DFT results

Q: What does hybrid DFT (HSE06) give for a nearest-neighbor Fe$_{\mathrm{Ga}}$–V$_{\mathrm{Ga}}$ pair in wurtzite gallium nitride [#186] (charge -3, spin 5/2, about C1 symmetry, nucleus: Ga with 4 N at 1.86 to 1.98 Å, 3.13 Å from the atom with the most spin) (remark: the isotropic part lacks core polarization)?
A: The ⁶⁹Ga A-tensor eigenvalue of least magnitude is 15.7 MHz, the middle principal value of A(⁶⁹Ga) by magnitude is 16.4 MHz and the largest-magnitude principal value of the ⁶⁹Ga hyperfine tensor is 20.9 MHz.

Task: estimate the hybrid DFT (HSE06) result for a nearest-neighbor F$_{\mathrm{O}}$–N$_{\mathrm{O}}$ pair in beta-gallium oxide (charge +1, spin 1/2, on the O site with 3 Ga at a mean 1.91 Å and the O site with 3 Ga at a mean 1.87 Å, about C1 symmetry, nucleus: Ga with 3 O at 1.83 to 1.86 Å and 1 N at 1.89 Å, 1.89 Å from the atom with the most spin) (remark: the isotropic part lacks core polarization).
Answer: ⁶⁹Ga A-tensor eigenvalue of least magnitude -113 MHz, middle principal value of A(⁶⁹Ga) by magnitude -120 MHz and largest-magnitude principal value of the ⁶⁹Ga hyperfine tensor -123 MHz